Calculated properties

clean Si(001)-(2×1) apart from the reaction site, reaction H* + H* → H2(g) (recombinative desorption) at the two atoms of one dimer (Si-H and C-H), 2.36 nm² slab cell by r2SCAN+rVV10 → H-H distance at the transition state (a bond that the reaction forms) 0.91 Å, Si-H distance at the transition state (a bond that the reaction breaks) 1.74 Å, C-H distance at the transition state (a bond that the reaction breaks) 1.79 Å, lower bound on the transition state's imaginary frequency 987 cm-1
CoSi2 [Fm-3m], Cu diffusing by the vacancy mechanism, substitutional on the Co site, paired with a Co vacancy, chemical potentials limited by the elemental phases or spontaneous vacancy formation, competing compounds neglected by RPBE on r2SCAN geometries (remark: the same calculation in r2SCAN missed its lab check; an upper bound; diffusion in real samples may be far faster) → activation energy of diffusion with equilibrium vacancies (Co-rich) 4.50 eV, activation energy of diffusion with equilibrium vacancies (Si-rich) 3.26 eV
gaseous TaCl3(OiPr)⁻, singlet, anion of: trichloro(isopropoxo)tantalum by ωB97X-D3(BJ) → Hirshfeld charge on the Ta atom 0.21 e, least positive Hirshfeld charge on one Cl atom -0.33 e, most positive Hirshfeld charge on one Cl atom -0.31 e, Hirshfeld charge on the isopropoxo ligand -0.25 e
Ta(NH3)Br adsorbed on the N termination of epsilon-TaN(10-11) by r2SCAN+rVV10//rev-vdW-DF2 (remark: the same calculation in rev-vdW-DF2 missed its lab check) → formation energy (against Ta(s), HBr(g), NH3(g) and H2(g)) -2.96 eV